Computed values

## Cs2AlGaC4O12 [P-1]
mBJ results
median energy of optical transitions: 15.41 eV

## Ga2Al3N5 [Imm2], +4.5% shear strain between [001] and [100]
mBJ results
hole effective mass m$_{h}$* harmonically averaged over directions: 0.713 m0

## La2Mg5Si3 [P4mm]
r2SCAN results
density of electronic states g(E) within roughly 0.2 eV on either side of the Fermi level: 0.361 states/eV per atom

## C$_{4}$H$_{10}$Br$_{2}$CuN$_{10}$ [P-1, No. 2]
LDA results
remark: doubtful
effective mass of electrons: 4.83 m0

## V$_{5}$Re$_{6}$Si [Cmmm, No. 65]
MACE-MPA-0 (machine-learned potential) results
lowest optical-branch frequency at the BZ center (negative for an imaginary mode): 108.6 cm^-1

## TiMoTaC$_{3}$ [C2/m, No. 12]
PET-OMat-S (machine-learned potential) results
ΔH$_{f}$: -0.53 eV atom⁻¹

## CeNi$_{3}$B$_{2}$ [P6/mmm, No. 191]
SOGGA results
ΔH$_{f}$: -0.41 eV atom⁻¹

## SrSc2S3O [Cmc21], +1.5% biaxial strain in the (001) plane
PBEsol results
theoretical band-gap energy: 0.88 eV

## SbSeI [P6$_{3}$mc, No. 186]
QSGW results
theoretical smallest direct gap: 2.092 eV

## BaTaNO$_{2}$ [Imma, No. 74]
HSE06 results
theoretical smallest direct gap: 1.382 eV
hole effective mass m$_{h}$* harmonically averaged over directions: 0.348 m0

## MnNi$_{7}$ [P4/mmm, No. 123]
PBEsol results
density of electronic states g(E) within roughly 0.4 eV on either side of the Fermi level: 1.536 states/eV per atom
spin polarisation in the vicinity of the Fermi level: -34.22 %
maximum local spin moment: 3.178 Bohr magnetons

## MgZnPb [P63/mmc]
HSEsol results
lowest optical-branch frequency at the BZ center (negative for an imaginary mode): 26.50 cm^-1

## Ga$_{2}$Sn$_{4}$BiAs [P1, No. 1]
HSE06 results
remark: doubtful: it includes the strain energy of another functional's geometry
total energy with respect to the I-4-ordered phase: 9.932 meV/atom

## RbSeO2F [P21/m], -0.8% biaxial strain in the (001) plane
r2SCAN results
remark: doubtful
hole effective mass m$_{h}$* harmonically averaged over directions: 3.870 m0

## Ga$_{2}$Al$_{4}$P$_{3}$Sb$_{3}$ [P-4m2, No. 115], P-4m2-ordered, unlike-pair fraction 22%
r2SCAN results
average volume per atom: 24.6 A^3/atom

## LiEuBi [P6$_{3}$/mmc, No. 194], lattice fixed to that of LiBaBi
r2SCAN results
net magnetization: 2.33 Bohr magnetons per atom